First-principles data

tetragonal AlGaPt2La [P4/nmm] by r2SCAN => occupation n_5d per La atom 2.1, occupied La 5d band center relative to the Fermi level -2.71 eV, occupation n_4f per La atom 0.2, occupied La 4f band center relative to the Fermi level -2.06 eV, occupation n_5d per Pt atom 9.0, occupied Pt 5d band center relative to the Fermi level -3.72 eV
Ni4Al3Ge [R3] by r2SCAN => occupation n_4p per Ge atom 3.0, occupied Ge 4p band center relative to the Fermi level -5.09 eV
hexagonal Co3TbB2 [P6/mmm] by r2SCAN => occupation n_5d per Tb atom 2.3, occupied Tb 5d band center relative to the Fermi level -2.89 eV, occupation n_3d per Co atom 7.8, occupied Co 3d band center relative to the Fermi level -2.13 eV, occupation n_2p per B atom 2.6, occupied B 2p band center relative to the Fermi level -3.89 eV
orthorhombic LiC4PN4F2 [Pbcm] by r2SCAN => occupation n_2p per C atom 2.6, carbon 2p band centre (filled states only, valence band top at zero) -1.73 eV, occupation n_3p per P atom 1.9, phosphorus 3p band centre (filled states only, valence band top at zero) -6.57 eV, occupation n_2p per N atom 3.5, nitrogen 2p band centre (filled states only, valence band top at zero) -0.93 eV
trigonal OsAcNaO6 [P312] by r2SCAN => occupation n_6d per Ac atom 0.9, actinium 6d band centre (filled states only, valence band top at zero) -2.57 eV, occupation n_5f per Ac atom 0.4, actinium 5f band centre (filled states only, valence band top at zero) -1.92 eV, occupation n_5d per Os atom 4.5, osmium 5d band centre (filled states only, valence band top at zero) -5.40 eV
triclinic C15H9F5N2O2SSe [P-1] by r2SCAN+rVV10 => occupation n_2p per C atom 2.8, carbon 2p band centre (filled states only, valence band top at zero) -5.07 eV, occupation n_1s per H atom 0.7, hydrogen 1s band centre (filled states only, valence band top at zero) -6.22 eV, occupation n_2p per O atom 4.4, oxygen 2p band centre (filled states only, valence band top at zero) -3.93 eV
tetragonal Sn2PtRuTa2 [I-42d] by r2SCAN => occupation n_5d per Ta atom 3.8, tantalum 5d band centre (filled states only, valence band top at zero) -2.04 eV, occupation n_4d per Ru atom 7.4, ruthenium 4d band centre (filled states only, valence band top at zero) -2.26 eV, occupation n_5d per Pt atom 8.8, platinum 5d band centre (filled states only, valence band top at zero) -4.30 eV
PbGa2UCl8 [P2/m] by r2SCAN+rVV10 => occupation n_6s per Pb atom 2.0, lead 6s band centre (filled states only, valence band top at zero) -7.23 eV, occupation n_6p per Pb atom 1.2, occupation n_4s per Ga atom 1.9, gallium 4s band centre (filled states only, valence band top at zero) -2.92 eV, occupation n_4p per Ga atom 0.8
monoclinic Zr4Rb5F21 [P21] by r2SCAN => occupation n_4p per Rb atom 6.0, rubidium 4p band centre (filled states only, valence band top at zero) -6.55 eV, occupation n_4d per Zr atom 1.5, zirconium 4d band centre (filled states only, valence band top at zero) -2.73 eV, occupation n_2p per F atom 5.6, fluorine 2p band centre (filled states only, valence band top at zero) -1.59 eV
CH4BaN6O4 [P-1] by r2SCAN+rVV10 => occupation n_5p per Ba atom 6.0, barium 5p band centre (filled states only, valence band top at zero) -10.48 eV, occupation n_2p per C atom 2.0, carbon 2p band centre (filled states only, valence band top at zero) -5.80 eV, occupation n_2p per O atom 4.8, oxygen 2p band centre (filled states only, valence band top at zero) -3.67 eV
tetragonal In2MgSr [P4/mmm] by r2SCAN => occupation n_5s per In atom 1.5, occupied In 5s band center relative to the Fermi level -5.24 eV, occupation n_5p per In atom 2.7, occupied In 5p band center relative to the Fermi level -2.12 eV
monoclinic HfCu2S3 [C2/m] by r2SCAN => occupation n_3d per Cu atom 9.7, copper 3d band centre (filled states only, valence band top at zero) -2.30 eV, occupation n_5d per Hf atom 2.8, occupation n_3p per S atom 4.7, sulfur 3p band centre (filled states only, valence band top at zero) -3.76 eV